Al2Au3Zn [P4/mmm] by DFT (PBEsol) → resistivity times mean free path, ρλ (in the basal plane) 9.650 10⁻¹⁶ Ω m², resistivity times mean free path, ρλ (along c) 14.84 10⁻¹⁶ Ω m², Poisson's ratio (Hill average) 0.414, longitudinal speed of sound in a polycrystal 3.674 km/s, transverse speed of sound in a polycrystal 1.405 km/s, elastic Debye temperature 189.2 K
AgCLa2 [R-3m], on the lattice of Y2AgC by r2SCAN meta-GGA → resistivity times mean free path, ρλ (in the basal plane) 12.67 10⁻¹⁶ Ω m², resistivity times mean free path, ρλ (along c) 47.77 10⁻¹⁶ Ω m²
BaLuP2Pd2 [P-3m1] by DFT (PBEsol) → resistivity times mean free path, ρλ (in the basal plane) 16.92 10⁻¹⁶ Ω m², resistivity times mean free path, ρλ (along c) 887.8 10⁻¹⁶ Ω m², Poisson's ratio (Hill average) 0.322, longitudinal speed of sound in a polycrystal 4.357 km/s, transverse speed of sound in a polycrystal 2.234 km/s, elastic Debye temperature 272.8 K
Ag2InTa [P4mm], on the lattice of ZrAg2In by DFT (PBEsol) → resistivity times mean free path, ρλ (in the basal plane) 12.85 10⁻¹⁶ Ω m², resistivity times mean free path, ρλ (along c) 14.42 10⁻¹⁶ Ω m²
AgMg2Ti3 [P4/mmm] by DFT (PBEsol) (remark: doubtful: it relaxed to a cell whose proportions differ from the given one's by over 8%) → resistivity times mean free path, ρλ (in the basal plane) 13.43 10⁻¹⁶ Ω m², resistivity times mean free path, ρλ (along c) 27.94 10⁻¹⁶ Ω m²
Mo3V [P4/mmm] by r2SCAN meta-GGA → resistivity times mean free path, ρλ (in the basal plane) 8.010 10⁻¹⁶ Ω m², resistivity times mean free path, ρλ (along c) 8.330 10⁻¹⁶ Ω m²
Ta2AgCu [P4mm] by r2SCAN meta-GGA → resistivity times mean free path, ρλ (in the basal plane) 6.873 10⁻¹⁶ Ω m², resistivity times mean free path, ρλ (along c) 16.54 10⁻¹⁶ Ω m²
BaCuLa2 [P4mm], on the lattice of BaLa2Ag by DFT (PBEsol) → resistivity times mean free path, ρλ (in the basal plane) 14.56 10⁻¹⁶ Ω m², resistivity times mean free path, ρλ (along c) 16.33 10⁻¹⁶ Ω m²
PtAu [P-3m1] by BEEF-vdW → resistivity times mean free path, ρλ (in the basal plane) 7.025 10⁻¹⁶ Ω m², resistivity times mean free path, ρλ (along c) 12.78 10⁻¹⁶ Ω m²
Au3Pd2In [P-6m2] by DFT (PBEsol) → resistivity times mean free path, ρλ (in the basal plane) 9.131 10⁻¹⁶ Ω m², resistivity times mean free path, ρλ (along c) 15.57 10⁻¹⁶ Ω m², Poisson's ratio (Hill average) 0.397, longitudinal speed of sound in a polycrystal 3.639 km/s, transverse speed of sound in a polycrystal 1.507 km/s, elastic Debye temperature 198.2 K
NiRu2 [I4/mmm], on the lattice of Ru2Pt by DFT (PBEsol) → resistivity times mean free path, ρλ (in the basal plane) 4.735 10⁻¹⁶ Ω m², resistivity times mean free path, ρλ (along c) 8.290 10⁻¹⁶ Ω m²
hcp Cd by DFT-LDA (remark: doubtful: it relaxed to a cell whose proportions differ from the given one's by over 8%) → resistivity times mean free path, ρλ (in the basal plane) 12.03 10⁻¹⁶ Ω m², resistivity times mean free path, ρλ (along c) 9.402 10⁻¹⁶ Ω m²
C2TaV [R-3m] by r2SCAN meta-GGA → resistivity times mean free path, ρλ (in the basal plane) 8.579 10⁻¹⁶ Ω m², resistivity times mean free path, ρλ (along c) 11.92 10⁻¹⁶ Ω m²
AlInZn2 [P4/mmm], on the lattice of InAlSn2 by r2SCAN meta-GGA → resistivity times mean free path, ρλ (in the basal plane) 6.873 10⁻¹⁶ Ω m², resistivity times mean free path, ρλ (along c) 9.691 10⁻¹⁶ Ω m²
AgMoZn2 [P4/mmm] by r2SCAN meta-GGA → resistivity times mean free path, ρλ (in the basal plane) 11.02 10⁻¹⁶ Ω m², resistivity times mean free path, ρλ (along c) 13.84 10⁻¹⁶ Ω m²
AuCu2Zn [I4/mmm] by r2SCAN meta-GGA → resistivity times mean free path, ρλ (in the basal plane) 8.044 10⁻¹⁶ Ω m², resistivity times mean free path, ρλ (along c) 7.271 10⁻¹⁶ Ω m²
GaHf2Nb2 [I4/mmm] by DFT (PBEsol) → resistivity times mean free path, ρλ (in the basal plane) 6.944 10⁻¹⁶ Ω m², resistivity times mean free path, ρλ (along c) 20.58 10⁻¹⁶ Ω m², Poisson's ratio (Hill average) 0.332, longitudinal speed of sound in a polycrystal 4.388 km/s, transverse speed of sound in a polycrystal 2.202 km/s, elastic Debye temperature 278.8 K
YPd3Al2 [P6/mmm] by DFT (PBEsol) → resistivity times mean free path, ρλ (in the basal plane) 19.43 10⁻¹⁶ Ω m², resistivity times mean free path, ρλ (along c) 6.362 10⁻¹⁶ Ω m², Poisson's ratio (Hill average) 0.282, longitudinal speed of sound in a polycrystal 5.555 km/s, transverse speed of sound in a polycrystal 3.063 km/s, elastic Debye temperature 394.4 K
AgMgZn2 [P4/mmm] by r2SCAN meta-GGA (remark: doubtful) → resistivity times mean free path, ρλ (in the basal plane) 7.998 10⁻¹⁶ Ω m²
BaInRh2 [R-3m] by r2SCAN meta-GGA → resistivity times mean free path, ρλ (in the basal plane) 12.01 10⁻¹⁶ Ω m², resistivity times mean free path, ρλ (along c) 57.98 10⁻¹⁶ Ω m²
Ag2BaInMg [I-4m2] by DFT (PBEsol) → resistivity times mean free path, ρλ (in the basal plane) 13.14 10⁻¹⁶ Ω m², resistivity times mean free path, ρλ (along c) 22.85 10⁻¹⁶ Ω m², Poisson's ratio (Hill average) 0.362, longitudinal speed of sound in a polycrystal 3.229 km/s, transverse speed of sound in a polycrystal 1.501 km/s, elastic Debye temperature 170.7 K
InLaPdPt [R3m] by r2SCAN meta-GGA → resistivity times mean free path, ρλ (in the basal plane) 10.72 10⁻¹⁶ Ω m², resistivity times mean free path, ρλ (along c) 22.81 10⁻¹⁶ Ω m²
Ca2CuSr [P4mm], on the lattice of SrCa2Au by r2SCAN meta-GGA → resistivity times mean free path, ρλ (in the basal plane) 19.68 10⁻¹⁶ Ω m², resistivity times mean free path, ρλ (along c) 20.13 10⁻¹⁶ Ω m²
AuCuGaLa [R3m] by r2SCAN meta-GGA → resistivity times mean free path, ρλ (in the basal plane) 10.59 10⁻¹⁶ Ω m², resistivity times mean free path, ρλ (along c) 30.21 10⁻¹⁶ Ω m²